First-principles data

Rh2Se2BrCl [Cm, no. 8] by r2SCAN+rVV10 => enthalpy of formation -0.65 eV per atom
SrRh2Sn [P63/mmc, no. 194] by r2SCAN => spectral position of the reflectivity minimum 520 nm, reflectivity at the dip 41 %
Ge3Te2Se [Pmmn, no. 59] by r2SCAN+rVV10 => valence-band separation E_v1 − E_v2 0.11 eV
NaCrV2O7 [C2, no. 5] by r2SCAN+U => magnetization M 0.00 μ_B/atom
Ca3Ag2AuIn3 [P-62m, no. 189] by r2SCAN => enthalpy of formation -0.53 eV per atom
TiCr2Si6 [C222] by r2SCAN => enthalpy of formation -0.29 eV per atom
SrBi2FeO6 [R3, no. 146] by r2SCAN+U => magnitude of the Fe spin magnetic moment with spin-orbit coupling 3.96 μ_B, total spin moment (SOC included) 4.01 μB per formula unit
Tl4S3 [P21/c, no. 14] by r2SCAN+rVV10 => m_e* (DOS) 1.4 m_0, N_c at 300 K 4.2e+19 cm⁻³, energy distance from the lowest conduction band to the next 0.00 eV, effective hole mass 1.0 m_0, hole density-of-states effective mass 2.1 m_0, effective valence band density of states (300 K) 7.8e+19 cm⁻³